r2SCAN+rVV10 gives the reaction Ge2H5* + H* → GeH2* + GeH4(g) (elimination from an adsorbed fragment; the group's GeH3 leaves with the other site's H, and its Ge atom bonds to that site) at two bonded surface atoms (Si-Ge2H5 and Si-H) on otherwise H-passivated Si(110) surface (periodic cell with a 1.25 nm² cross section) (remark: the saddle covers only part of the step) a zero-point correction to the activation barrier of -0.09 eV.
r2SCAN+rVV10//rev-vdW-DF2 predicts that the reaction Ti(CH3)Cl3* → Ti(CH2)Cl3* + H* on Al-terminated γ-TiAl(110) precovered with 8.8 CH3 per nm² (simulation cell of 1.37 nm² in the surface plane) (remark: the same calculation in rev-vdW-DF2 missed its lab check on clean surfaces' barriers; the layer has a lower arrangement that the search missed; the surface itself rearranges; the search may have missed a lower arrangement of the layer; may include a further rebuilding of the surface; the layer is metastable; any barrier to entering the layer is left out; only an estimate, as no saddle converged; the slab's lower magnetic state isn't used) has a TS energy vs. gas-phase reactant of -0.18 eV.
hybrid DFT (HSE06) predicts that a substitutional Be impurity at the Ga site complexed with a substitutional B impurity at the Ga site in wurtzite GaN (P6_3mc) (lowest-energy structure taken separately for each charge) (remark: the pair may not be bound; not checked against measurements) has a relaxation volume ΔV_rel of the -1 charge state, Fermi energy at the valence band edge of -20.0 Å^3, a relaxation volume (charge state -1, electron reservoir at the CBM) of -26.1 Å^3, a formation energy shift per percent of tensile biaxial (001) strain, q = -1, at E_F = E_V of 422 meV/%, a strain sensitivity of the defect formation energy under [100] uniaxial tensile stress, signed minimum over orientations (q = -1, Fermi level at VBM) of 136 meV/% and a max ∂E_form/∂ε for [100] uniaxial stress, tension positive, maximum taken over orientations, charge state q = -1, ε_F = VBM of 147 meV/%.
rev-vdW-DF2 gives the band of the antisymmetric Mo-Cl stretch of Cl bonded to Hf and Mo (one mode per cell) at the reacting site after the step O-H* + MoOCl4 → O-MoOCl3* + HCl on hydroxylated m-HfO2(-111) (2.3 terminal OH and 2.3 μ-OH per nm²) (lateral cell size 1.3 nm²) (remark: such values missed their lab check in r2SCAN+rVV10; other bonds also changed, which the equation doesn't show; the product may have lower forms; less sure, as it couples to atoms that were held) an ω_harm of 346 cm⁻¹.
DFT (r2SCAN) predicts that P replacing Mo at the (103)[010] STGB in C11b MoSi2 (most compressed Mo substitutional site, solute coverage 1/0.99 nm⁻²) (remark: not checked against measurements) has an energy change on moving the solute from a substitutional site in bulk MoSi2 to the segregation site of -0.78 eV.
r2SCAN on r2SCAN+rVV10 geometries gives a C atom (in C10H28GeO2SbSi2; bonded to 2 H, O and C; one of 2 alike) of the adsorbed product of the step O-Ge(OEt)3* + Sb(SiMe3)3 → O-Ge(OEt)2(Sb(SiMe3)2)* + SiMe3(OEt) (earlier: Ge(OEt)4 binds at O-H and loses OEt as EtOH) on α-cristobalite SiO2(101) with 4.9 single silanols per nm² (coverage 0.61 per nm²) (remark: the product may have lower forms; less sure, as electrons probably drifted into a level that the hole pulls down) an atoms-in-molecules (AIM) charge on C with the core vacancy present and its charge counted of -0.58 e and a change in adsorbate Bader electron population from the ground state to the core-hole state (overestimates electron transfer) of 0.09.
HSE06-D3(BJ)//r2SCAN+rVV10 gives the reaction Al* + 3 HCl(g) + 2 N2H4(g) → Al vacancy holding 3 H + AlCl3(N2H4)2(g) at a top Al atom (originally bonded to 3 O) on clean α-Al2O3(0001) surface (lateral cell area of 1.37 nm²) (remark: not checked against measurements) an overall reaction energy, normalized per atom removed of -4.04 eV.
DFT (r2SCAN) gives Zn on Cu's site next to a vacancy of O in Cu2O (Pn-3m) (in its lowest form at each charge) (remark: not checked against measurements) a relaxation volume ΔV_rel of the +1 charge state, Fermi energy at the valence band edge of -17.4 Å^3, a relaxation volume (charge state +1, electron reservoir at the CBM) of -14.5 Å^3, a formation energy shift per percent of tensile biaxial (001) strain, q = +1, at E_F = E_V of 35 meV/% and a linear coefficient of E_f(ε) for uniaxial stress in the [110] direction, ε > 0 in tension, charge state +1, ε_F at the VBM of 7 meV/%.
DFT (r2SCAN) gives a substitutional Sn impurity at the In site complexed with a P-on-In antisite in ZB InP (charge +1, Cs symmetry, local vibrational mode: the 7th highest of 11, mostly of atoms other than the defect's P, in a phonon gap) a weight in the mode's kinetic energy distribution (KED) of a single P at 2.26 Å from the defect P, highest of 3 such atoms of 0.46, a mode kinetic energy fraction on the 2nd largest contributor of the 3 P neighbors 2.26 Å from the defect's P of 0.23, a 3rd largest fractional contribution to the kinetic energy of the mode among the 3 phosphorus atoms 2.26 Å from the defect's phosphorus atom of 0.07 and a fraction of the mode's kinetic energy localized on the defect's P atom of 0.05.
DFT (r2SCAN) predicts that V_O with added H near the a-HfO2/a-Al2O3 interface (distance from interface 1 into the amorphous HfO2: 0.9 Å) (remark: one site in one model; a metastable level in HSE06; its depth differs with its charge; the same calculation in HSE06 missed its lab check) has a (0/-1) charge transition level above the VBM of amorphous HfO2 of 3.43 eV.
RPBE predicts that a near-interface Ga dangling bond with three N back-bonds at SiO2 on both polar faces of Al0.25Ga0.75N (0.6 Å into the Al0.25Ga0.75N from interface 1, the metal face, (0001), of Al0.25Ga0.75N against SiO2, total charge 0, reaction: among the atoms of Ga-Cl + H2O, a step that breaks Al-Cl and forms Al-O) (remark: one path at one site in one model; may include a change elsewhere in the stack; not checked against measurements) has a ΔE of the final state (reference: passivated site alone at q = 0 and free H2O) of -0.51 eV.
HSE06 (partly with r2SCAN force constants) + T-matrix and Boltzmann transport gives a substitutional Rh impurity at the Ga site in beta-Ga2O3 (C2/m) (neutral defects on octahedrally coordinated Ga sites at 1×10²⁰ cm⁻³) (remark: the same calculation in r2SCAN missed its lab check; the longest shear waves are probably too slow) an avg. phonon-defect relaxation rate 1/τ_def (f = 1 THz) of 0.11 ns⁻¹.